Simulation summary

compound & symmetry & case & method & remark & result \\
\hline
Mn2C & #194 & - & optB88-vdW & - & density of states within about 0.2 eV of the Fermi level 0.536 states/eV per atom \\
Sr6IrO & #162 & uniaxial strain ε = -0.8% along [0001] & DFT-PBEsol & - & density of states within about 0.2 eV of the Fermi level 0.653 states/eV per atom; energy relative to the unstrained cell 0.428 meV/atom; uniaxial stress, positive in tension -0.466 GPa \\
Heusler Ni2CuSn & - & -2% (111) biaxial strain & DFT-r2SCAN & - & density of states within about 0.2 eV of the Fermi level 0.502 states/eV per atom; mean Fermi velocity 6.581 10⁵ m/s; energy relative to the unstrained cell 10.81 meV/atom; mean in-plane stress, positive in tension -6.873 GPa \\
WCo2Al & #225 & - & DFT-PBEsol & - & density of states within about 0.2 eV of the Fermi level 1.095 states/eV per atom; mean Fermi velocity 2.177 10⁵ m/s; spin polarisation near the Fermi level -47.52 %; elastic constant C11 237.4 GPa; elastic constant C12 246.1 GPa; elastic constant C44 133.0 GPa \\
S & #166 & at 1.5 gigapascals & DFT (LDA) & - & density of states within about 0.2 eV of the Fermi level 0.283 states/eV per atom; mean Fermi velocity 9.391 10⁵ m/s \\
Li2CdSi & #225 & - & rVV10 & - & density of states within about 0.2 eV of the Fermi level 0.352 states/eV per atom; mean Fermi velocity 7.962 10⁵ m/s; shear modulus (Hill average) 16.05 GPa; Young's modulus (Hill average) 42.61 GPa; elastic constant C11 44.53 GPa; elastic constant C12 39.43 GPa \\
Sn2HfS4Se2 & #12 & using the Sn2PtS4Se2 cell parameters & DFT-PBEsol & - & density of states within about 0.2 eV of the Fermi level 0.085 states/eV per atom \\
4H-Ag & #194 & uniaxial strain ε = -2% along [0001] & mBEEF & - & density of states within about 0.2 eV of the Fermi level 0.268 states/eV per atom; mean Fermi velocity 14.19 10⁵ m/s \\
Ta3Ir4Co & #123 & using the Ta3Ir4Al cell parameters & SOGGA & - & density of states within about 0.2 eV of the Fermi level 0.923 states/eV per atom; spin polarisation near the Fermi level -17.17 %; largest spin moment on one atom 1.889 μB \\
YLuAu6 & #25 & uniaxial strain ε = +0.75% along [001] & DFT-PBEsol & - & density of states within about 0.2 eV of the Fermi level 0.326 states/eV per atom; energy relative to the unstrained cell 0.383 meV/atom; uniaxial stress, positive in tension 0.907 GPa \\
In2Bi3Sb & #187 & uniaxial strain ε = -1.5% along [0001] & DFT-PBEsol & doubtful: the k-mesh, or the interpolation on it, may be too coarse & density of states within about 0.2 eV of the Fermi level 0.525 states/eV per atom; energy relative to the unstrained cell 1.890 meV/atom; uniaxial stress, positive in tension -1.457 GPa \\
InPSTe2 & #44 & at 0.5 gigapascals & DFT-HSE06 & doubtful & density of states within about 0.2 eV of the Fermi level 0.222 states/eV per atom \\